DFT results

Crystal & Space group & Case & Theory & Result \\
\hline
Ag9Cu3Sn4 & Pm & -4.5% biaxial strain in the (010) plane & r²SCAN & density of states within about 0.4 eV of the Fermi level 0.257 states/eV per atom; mean in-plane stress, positive in tension -6.892 GPa \\
ScMn2Al5 & I4/mmm & - & r²SCAN & density of states within about 0.4 eV of the Fermi level 0.388 states/eV per atom; largest spin moment on one atom 3.110 μB \\
Ti$_{3}$TaC$_{3}$ & #63 & - & r²SCAN & density of states within about 0.4 eV of the Fermi level 0.344 states/eV per atom \\
HfTaNbWSi2 & Amm2 & - & r2SCAN+rVV10 & density of states within about 0.4 eV of the Fermi level 0.586 states/eV per atom \\
Lu$_{2}$Nb$_{2}$O$_{7}$ & #227 & - & TASK & density of states within about 0.4 eV of the Fermi level 0.294 states/eV per atom \\
Mg2ScPd9 & R-3m & at 16 GPa & r²SCAN & density of states within about 0.4 eV of the Fermi level 0.560 states/eV per atom \\
HfZr$_{3}$Co$_{4}$Pt$_{4}$In$_{4}$ & #215 & parallel magnetic moments & HSE & density of states within about 0.4 eV of the Fermi level 0.146 states/eV per atom; spin polarisation near the Fermi level 69.75 %; largest spin moment on one atom 1.899 μB \\
Ni$_{6}$Pd$_{2}$Sn$_{3}$Sb & #25 & - & rMS-RPBEl & density of states within about 0.4 eV of the Fermi level 0.651 states/eV per atom \\